{"formula": "Ag₂Cu intermetallic", "sg": "P4/nmm, tetragonal", "xc": "HSE", "remark": "without LO-TO splitting", "highest zone-center phonon frequency [cm⁻¹]": 197}
{"formula": "ordered Mg₀.₅Zn₀.₅S", "sg": "I-42d, tetragonal", "case": "+3% uniaxial strain parallel to [110]", "xc": "HISS", "remark": "without LO-TO splitting", "highest zone-center phonon frequency [cm⁻¹]": 350}
{"formula": "Br₂I₂MoO", "sg": "C2/m, monoclinic", "case": "+1.5% (001) biaxial strain, out-of-plane dimension fixed", "xc": "DFT-LDA", "remark": "without LO-TO splitting", "highest zone-center phonon frequency [cm⁻¹]": 474}
{"formula": "N₂SbSc₄Te", "sg": "P-6m2, hexagonal", "xc": "GGA-PBEsol", "remark": "without LO-TO splitting", "highest zone-center phonon frequency [cm⁻¹]": 456}
{"formula": "RbIn₄I₅ (rubidium indium iodide)", "sg": "I4/m, tetragonal", "xc": "HSE", "remark": "without LO-TO splitting", "highest zone-center phonon frequency [cm⁻¹]": 97}
{"formula": "CdCl₂O₂Sn₂", "sg": "C2/m, monoclinic", "case": "at the lattice parameters of Sn₂ZnO₂Cl₂", "xc": "rVV10", "remark": "without LO-TO splitting", "highest zone-center phonon frequency [cm⁻¹]": 490}
{"formula": "CaOS₃Y₂", "sg": "Cm, monoclinic", "xc": "SevenNet-0 (machine-learned potential)", "remark": "without LO-TO splitting", "highest zone-center phonon frequency [cm⁻¹]": 370}
{"formula": "Ta₅V intermetallic", "sg": "Cmmm, orthorhombic", "case": "+2.25% (010) biaxial strain, out-of-plane dimension fixed", "xc": "HSE", "remark": "without LO-TO splitting", "highest zone-center phonon frequency [cm⁻¹]": 221}
{"formula": "ordered BeSn₀.₅Ge₀.₅SbAs", "sg": "C2, monoclinic", "xc": "GGA-PBEsol", "remark": "without LO-TO splitting", "highest zone-center phonon frequency [cm⁻¹]": 525}
{"formula": "CNNbTa", "sg": "P-6m2, hexagonal", "xc": "SevenNet-0 (machine-learned potential)", "remark": "without LO-TO splitting", "highest zone-center phonon frequency [cm⁻¹]": 633}
{"formula": "germanium monotelluride (GeTe)", "sg": "P3m1, trigonal", "xc": "optB86b-vdW", "remark": "without LO-TO splitting", "highest zone-center phonon frequency [cm⁻¹]": 194, "measured": "GeTe (rhombohedral, R3m): highest zone-centre phonon 140 cm⁻¹ (A1 mode, Raman)"}
{"formula": "InScCu2O2Te2", "sg": "P4mm", "xc": "HSE", "remark": "without LO-TO splitting", "highest zone-center phonon frequency [cm⁻¹]": 502}
{"formula": "HfTaCoNi intermetallic", "sg": "Amm2, orthorhombic", "xc": "r²SCAN", "remark": "without LO-TO splitting", "highest zone-center phonon frequency [cm⁻¹]": 250}
{"formula": "ordered Sn₀.₅Ge₀.₅S₂", "sg": "I-4, tetragonal", "case": "biaxially strained by +4.5% in the (100) plane", "xc": "PET-OMAD-S (machine-learned potential)", "remark": "without LO-TO splitting", "highest zone-center phonon frequency [cm⁻¹]": 375}
{"formula": "potassium hexafluoroantimonate(V) (KSbF₆)", "sg": "R-3, rhombohedral", "xc": "r²SCAN", "remark": "without LO-TO splitting", "highest zone-center phonon frequency [cm⁻¹]": 640}
{"formula": "XeBr2", "sg": "I4/mmm", "xc": "DFT-LDA", "remark": "without LO-TO splitting", "highest zone-center phonon frequency [cm⁻¹]": 275}